First-principles data

* α-potassium nitrate (Pnma), temperature: 300, bands: hse06, carriers: holes, doping: 19: perturbation theory (r2SCAN) electronic permittivity, as AMSET was given it 2.1
* rhombohedral indium gallium zinc oxide (R3m): HSE theoretical least direct gap 2.99 eV; vs experimental value: ZnInGaO4 (R-3m): band gap 3.5 eV (single crystal)
* Hf2Pt3 (I4/mmm): r2SCAN+rVV10 shear modulus 72 GPa, Young's modulus 194 GPa
* rhombohedral Dy-Ga compound DyGa3 (R-3m): r²SCAN formation energy -0.6 eV per atom
* tetragonal copper mercury aluminum selenide CuHg2AlSe4 (I-4): r2SCAN+rVV10 bulk modulus 63 GPa
* VNiAs (Pnma): r2SCAN+rVV10 largest atomic moment 1.76 μB, magnetisation 0.00 T, size of the spin polarisation at Fermi level 0.00 %, lead of parallel spins over the best other order -69 meV per magnetic atom
* monoclinic barium bismuth oxide BaBi2O4 (C2/m): HSE06+D3 volume 18 Å³ per atom
* orthorhombic gallium aluminum nitride Ga2AlN3 (Cmc21), temperature: 300, grain: 20: GGA-PBEsol lattice thermal conductivity along c at 300 K by the Boltzmann equation in PBEsol 116.60 W/(m K)